Calculated properties

Task: estimate the BEEF-vdW result for Zr_Ge^{0} (site 1 of 3) in Ge6Ni6Zr (P-31m) (relative to the pure elements, supercell of 39 atoms) (remark: doubtful: it includes the strain energy of another functional's geometry).
Answer: formation energy 1.23 eV

Task: estimate the vdW-DF result for v_Y^{0} (site 1 of 2) in InN6Sc3Y2 (Pmm2) (relative to the pure elements, supercell of 24 atoms) (remark: doubtful: it includes the strain energy of another functional's geometry).
Answer: formation energy 8.56 eV

Task: estimate the HSEsol result for the (11-20) facet of Co3NiRu2 (P3m1) (film 5.2 angstroms in thickness) (remark: doubtful).
Answer: work function 4.46 eV

Task: estimate the r2SCAN result for the (1 0 0) facet of GeRu2SiY (I4mm) (film 4.2 angstroms in thickness).
Answer: mean distance to the nearest neighbour 2.438 Å, distance between the film's outermost nuclei 2.860 Å and shortest distance between two atoms 2.317 Å

Task: estimate the mBEEF result for the (1 0 0) facet of CoPd3 (I4/mmm) (film 7.6 angstroms in thickness).
Answer: calculated band gap 0.00 eV

Task: estimate the HSE12s result for Ni4Ti (I4/m).
Answer: calculated band gap 0.00 eV

Task: estimate the rev-vdW-DF2 result for Ge_Pt in PtTe2 (P-3m1) (1-in-9 replacement).
Answer: density of states within about 0.4 eV of the Fermi level 0.364 states/eV per atom

Task: estimate the MS0 result for the (1 0 0) facet of Au8Sb (I4/mmm) (film 8.9 angstroms in thickness).
Answer: calculated band gap 0.00 eV

Task: estimate the HSE12 result for Au_Rh in Cr2Rh (Fd-3m) (1-in-8 replacement) (remark: doubtful: the cell isn't fully relaxed).
Answer: density of states within about 0.4 eV of the Fermi level 0.388 states/eV per atom

Task: estimate the BEEF-vdW result for As substituting for P (site 4 of 7) in Al6BP7 (R3m) (1 in 21) (remark: doubtful: it includes the strain energy of another functional's geometry).
Answer: substitution energy 0.50 eV

Q: What does HSE06 give for the (1 0 1) facet of Br2Cl4PtTl2 (I4/mmm) (film 11.4 angstroms in thickness)?
A: The mean distance to the nearest neighbour is 2.578 Å, the distance between the film's outermost nuclei is 8.965 Å and the shortest distance between two atoms is 2.317 Å.

Task: estimate the r2SCAN+SOC result for Mg_Cu in Cu2HgS2SnTe2 (C2) (1-in-8 replacement) (remark: doubtful: it includes the strain energy of another functional's geometry).
Answer: substitution energy -1.34 eV

Task: estimate the HSE06 result for a neutral Sb vacancy (site 4 of 4) in Al6NAsSb4 (C2) (36-atom cell).
Answer: calculated gap between filled and empty levels 0.000 eV

Task: estimate the PET-MAD-S 1.6 (machine-learned potential) result for Mg2SeTe (P3m1).
Answer: volume 29.9 Å³/atom

Task: estimate the PBEsol+SOC result for the (1 0 1) facet of CoNi5 (P4/mmm) (film 4.8 angstroms in thickness).
Answer: density of states within about 0.2 eV of the Fermi level 1.690 states/eV per atom, largest spin moment on one atom 1.853 μB and largest orbital moment on one atom, in size 0.112 μB

Q: What does r2SCAN give for a neutral H interstitial in Ni4CuIn (F-43m) (24-atom cell) (remark: not the ground state; doubtful)?
A: The largest shift of a host atom is 0.219 Å.

Task: estimate the PET-MAD-S 1.6 (machine-learned potential) result for v_Pt^{0} (4-fold site) in Ge3LaPt6Si (P-6m2) (relative to the pure elements, supercell of 33 atoms).
Answer: formation energy 1.07 eV

Q: What does LAK give for a neutral Si vacancy (site 1 of 5) in GeSi11 (P31m) (36-atom cell, Ge-rich) (remark: doubtful: it includes the strain energy of another functional's geometry)?
A: The formation energy is 4.38 eV.

Q: What does LDA give for Nb_Ta in Ba2O6RuTa (Fm-3m) (1-in-4 replacement) (remark: doubtful: it includes the strain energy of another functional's geometry)?
A: The substitution energy is 0.58 eV.

Q: What does HISS give for the (110) surface of W4Rh5Zn (P4/mmm) (5.8 Å film)?
A: The work function is 4.68 eV.

Q: What does HSE06 give for the (11-20) facet of C3Nb2VW (R3m) (film 7.7 angstroms in thickness)?
A: The work function is 3.68 eV.

Task: estimate the LDA+U result for O_i^{0} in Ta2V3W (R-3m) (calculated in a cell of 24 atoms) (remark: doubtful: the average over energy may be far from the value at the Fermi level itself, and can even change the other way).
Answer: density of states within about 0.4 eV of the Fermi level 0.665 states/eV per atom

Task: estimate the HSEsol result for the (10-10) facet of Mo2N3Ta (P-31m) (film 8.6 angstroms in thickness).
Answer: calculated band gap 0.00 eV

Q: What does r2SCAN give for Rh_Pt in L12 Pt3V (1-in-24 replacement) (remark: doubtful)?
A: The density of states within about 0.4 eV of the Fermi level is 0.874 states/eV per atom, the spin polarisation near the Fermi level is 60.79 %, the net spin moment of the cell is 9.547 μB and the largest spin moment on one atom is 1.768 μB.

Task: estimate the r2SCAN result for the (001) surface of Cs2AgCl (Cmcm) (9.8 Å film).
Answer: surface energy 0.19 J/m2

Task: estimate the PET-OMAD-S (machine-learned potential) result for v_C^{0} (site 4 of 4) in Al2C4NbTi5 (P3m1) (relative to the pure elements, supercell of 48 atoms).
Answer: formation energy 2.50 eV

Task: estimate the r2SCAN-L result for Au5InSn6 (P-3m1).
Answer: density of states within about 0.4 eV of the Fermi level 0.413 states/eV per atom

Task: estimate the r2SCAN+SOC result for v_Mg^{0} in InMgPt2 (I4/mmm) (relative to the pure elements, supercell of 32 atoms) (remark: doubtful).
Answer: formation energy 1.72 eV

Q: What does PBEsol give for the (10-11) facet of Ca2RaSb2 (P-3m1) (film 11.9 angstroms in thickness)?
A: The ionization energy is 3.48 eV.

Task: estimate the PBEsol result for Ge_Ga in D03 Fe3Ga (1-in-8 replacement).
Answer: substitution energy -0.18 eV

Task: estimate the BLYP result for Ru substituting for Zr in monoclinic ZrO2 (P21/c) (25% Ru).
Answer: net spin moment of the cell 2 μB and largest spin moment on one atom 1.379 μB

Task: estimate the PBEsol result for C8N4H24BrCl (P21).
Answer: formation energy -0.32 eV/atom